DFT results

amorphous In-Ga-Zn oxide (In:Ga:Zn = 1:3:6), 42 Zn atoms, defect-free, quenched sample 7 by r²SCAN (remark: not checked against measurements; a learned potential made the glass) → standard deviation over atoms of the initial-state Zn 1s shift 0.26 eV, lowest initial-state Zn 1s binding-energy shift (relative to their mean) -0.42 eV, highest initial-state Zn 1s binding-energy shift (relative to their mean) 0.67 eV